Mn on the Zn site (Mn_Zn) in stannite Cu2ZnGeSe4 (1-in-4 replacement) was studied in MS0 (remark: doubtful: it includes the strain energy of another functional's geometry), where its substitution energy E_sub equals -0.1 eV.

Within PBEsol, C on the N site (C_N) (site 1 of 2) in Ti2NbMo3N6 (R3) (1-in-24 replacement) is found to have a substitution energy E_sub of 1.6 eV.

Sn on the In site (Sn_In) (10-fold site) in BaIr2In9 (P6/mmm) (1-in-18 replacement) was studied in HSE06, where its substitution energy E_sub equals 0.3 eV.

Within r2SCAN, Au substituting for Si in TaSi2 (P3212) (1 in 18) is found to have a substitution energy E_sub of 1.5 eV.

Within MACE-MPA-0 (machine-learned potential), As on the Sb site (As_Sb) in CdInSbTe (R3m) (1-in-7 replacement) is found to have a substitution energy E_sub of -0.2 eV.

Within r2SCAN, Ge on the Si site (Ge_Si) in YCuSi (P63/mmc) (1-in-8 replacement) is found to have a substitution energy E_sub of -0.1 eV.

Within PET-OMat-S (machine-learned potential), Cd on the Au site (Cd_Au) (14-fold site) in LaScAu4In2 (R-3m) (1-in-16 replacement) is found to have a substitution energy E_sub of 0.7 eV.

Within MS1, Bi on the S site (Bi_S) (site 1 of 4) in 8H-ZnS (1-in-32 replacement) (remark: doubtful: it includes the strain energy of another functional's geometry) is found to have a substitution energy E_sub of 3.6 eV.